First-principles data

Within rev-vdW-DF2, the reaction W(CH3C(CH2)(CH3)N)((CH3)3CN)(N(CH3)2)2* → W((CH3)3CN)(N(CH3)2)2* + CH3C(CH2)(CH3)N* on Si-terminated tetragonal WSi2(112) (remark: this method puts whole depositions too far uphill) is found to have a reaction energy (each species adsorbed separately) of -1.15 eV.

the surface reaction CpAl(N(CH3)2)2(ads) → CpAl(N(CH3)2)(ads) + N(CH3)2(ads) on Al/Ni-terminated NiAl(110) was studied in harmonic transition-state theory on r2SCAN+rVV10//rev-vdW-DF2 (remark: the same calculation in rev-vdW-DF2 missed its lab check on barriers), where its log10 of the forward rate constant in s⁻¹ (200 °C) equals 6.0, its log10 of the forward rate constant in s⁻¹ (300 °C) equals 7.4, its log10 of the forward rate constant in s⁻¹ (400 °C) equals 8.3, its log10 of the backward rate constant in s⁻¹ (300 °C, per site at unit coverages) equals 7.2 and its log10 of the reaction probability per collision from the gas (300 °C) equals 0.0.

Within r2SCAN + T-matrix and Boltzmann transport, the Zn_i defect in elemental silicon (Si) (neutral charge state) (remark: this method missed its lab check) is found to have a threshold defect concentration (lowering the lattice thermal conductivity at 300 K by 10%) of 3.5e+18 cm⁻³ and a threshold defect concentration (lowering the lattice thermal conductivity at 300 K by 50%) of 7.9e+19 cm⁻³.

Within r2SCAN meta-GGA, the bcc Mo(001) / 3.4 O atoms per nm² / bcc Mo(001) junction (listed from the bottom up, close-packed rows parallel) (remark: an idealized interface) is found to have a mean Bader charge of the interlayer's O atoms of -1.19 e and a shortest O-Mo distance of 2.02 Å.

Within PBEsol ΔSCF on r2SCAN geometries, a Mo atom (bonded to 14 Mo at 2.67 to 3.19 Å; 4.4 Å into the electrode from the electrode's outer plane) in a stack of monoclinic HfO2(010) between Mo(110) electrodes (remark: atoms' shifts narrowly missed their lab check; one small model of the interface) is found to have a core-level Mo 3d5/2 binding energy (from the Fermi level, calibrated to one measured line) of 228.18 eV, a core-level Mo 3d binding-energy shift (relative to the mean line inside the electrode) of 0.00 eV, an initial-state part of the Mo 3d shift (relative to the mean line inside the electrode) of 0.00 eV and a final-state (screening) part of the Mo 3d shift (relative to the mean line inside the electrode) of 0.00 eV.

an unsupported 8-cation-layer Hf0.5Zr0.5O2 (100) slab cleaved from the tetragonal P42/nmc phase (clean film at a biaxial strain of -3%, Hf planes alternating with Zr planes, indexed to a 3.6 × 3.6 × 5.2 Å bulk cell) was studied in r2SCAN+rVV10 (remark: not checked against measurements; the film left that phase as it relaxed, and what it became depends on the search), where its effective coordination number in cation layer 1 (counted from the face with the higher vacuum level) equals 5.4, its effective coordination number in cation layer 2 (counted from the face with the higher vacuum level) equals 6.5, its effective coordination number in cation layer 3 (counted from the face with the higher vacuum level) equals 6.6, its effective coordination number in cation layer 4 (counted from the face with the higher vacuum level) equals 6.6, its effective coordination number in cation layer 5 (counted from the face with the higher vacuum level) equals 6.6 and its effective coordination number in cation layer 6 (counted from the face with the higher vacuum level) equals 6.7.

Within HSE06 (relaxed in HSE06), O-site vacancy in 1:5 In:Ga amorphous oxide (cation atomic ratio) (model 6 (180 atoms/cell)) (remark: a learned potential made the glass; not checked against measurements; corrected for the glass's own relaxation) is found to have a long-range migration barrier from the deepest site (charge +2) of 1.91 eV.

Within r2SCAN+rVV10, Ta(NMe2)5 adsorbed on 4H-SiC(0001), with one H on each top Si atom (molecular adsorbate, areal density 1.02 nm⁻²) is found to have a deformation energy of the surface of 0.00 eV, a deformation energy of the adsorbate of 0.03 eV, an interaction energy of the deformed adsorbate and surface of -0.62 eV and a nonlocal dispersion term of the adsorption energy of -0.61 eV.

an O vacancy near the interface of SiO2 on Si(110) (2.6 Å into the amorphous SiO2 from interface 2, at a site bonded to 2 Si, Fermi level at the VBM of Si, against O2 molecules) was studied in r2SCAN meta-GGA (remark: one site in one model; not checked against measurements), where its formation energy (charge 0) equals 5.23 eV.

Within HSE06 hybrid DFT, the N_i defect in aluminium nitride (AlN) (charge +2, spin 1/2, about C1 symmetry, nucleus: N with 4 Al at 1.82 to 1.91 Å, 3.64 Å from the atom with the most spin) is found to have a principal ¹⁴N hyperfine value (smallest in size) of 3.52 MHz, a principal ¹⁴N hyperfine value (middle in size) of 3.55 MHz, a principal ¹⁴N hyperfine value (largest in size) of 8.11 MHz and a core-polarization part of the isotropic ¹⁴N hyperfine coupling of -1.36 MHz.

Within r2SCAN+rVV10, cubic rocksalt (B1) Al0.75Sc0.25N with calcium and hafnium substituting 2.08% and 2.08% of the cations, respectively (cell and ions relaxed to zero stress, single Al34Sc12HfCaN48 SQS cell) is found to have an effective coordination number of Al of 5.8, a mean bond length of Al of 2.066 Å, an effective coordination number of Sc of 5.9, a mean bond length of Sc of 2.160 Å, an effective coordination number of Ca of 5.9 and a mean bond length of Ca of 2.230 Å.

Within DD-PBE0, an interstitial O2 molecule in amorphous In-Ga-Zn oxide (In:Ga:Zn = 1:2:1) (at a site beside a void where it rests at charge 0 as a triplet O2 molecule, with O bonded to no metal, and O bonded to Zn at 2.46 Å, Fermi level at the conduction band minimum, against O2 gas) (remark: a learned potential made the glass; not checked against measurements, and a related check on crystals missed; without dispersion; one site in one model) is found to have a formation energy (charge 0) of 0.64 eV, a formation energy (charge -1) of -0.36 eV and a formation energy (charge -2) of -1.41 eV.

Within r2SCAN+rVV10, the reaction Ga(CF3COO)3* + 3 H* (on O) → Ga vacancy holding 3 H + Ga(CF3COO)3(g) at a top Ga atom (originally bonded to 3 O) on Ga2O3(010) (β phase, bare surface) (1.37 nm² slab cell) (remark: not checked against measurements; a state may be metastable; crowded by its periodic images; the surface is metastable, as it has a lower form) is found to have a desorption energy of the etch product of 5.42 eV.

the reaction ZrCl(OH)2(g) + e⁻ → Zr(OH)2⁺(g) + Cl⁻(g) + e⁻ was studied in PBE0-D3(BJ)//ωB97X-D3(BJ) (remark: not checked against measurements), where its thermochemical threshold energy at 0 K equals 8.00 eV.

Within HSE06 hybrid DFT, LiGe [I41/a, #88] (geometry optimized at the r²SCAN level) (remark: its Fermi surface is small, so slight doping could change this greatly) is found to have a product ρλ of resistivity and mean free path (constant mean free path, along a) of 227 ×10⁻¹⁶ Ω m², a product ρλ of resistivity and mean free path (constant mean free path, along c) of 277 ×10⁻¹⁶ Ω m² and a product ρλ of resistivity and mean free path (constant mean free path, from the conductivity's mean over directions) of 242 ×10⁻¹⁶ Ω m².

an isolated pair of neutral Mn and Bi atoms (lowest electronic state found, relative to the separate atoms) was studied in scalar-relativistic Hartree-Fock (remark: not checked against measurements), where its interaction energy (0.35 Å apart) equals 7519.7 eV, its interaction energy (0.4 Å apart) equals 5144.0 eV, its interaction energy (0.45 Å apart) equals 3648.0 eV, its interaction energy (0.5 Å apart) equals 2652.8 eV, its interaction energy (0.6 Å apart) equals 1443.0 eV and its interaction energy (0.7 Å apart) equals 819.2 eV.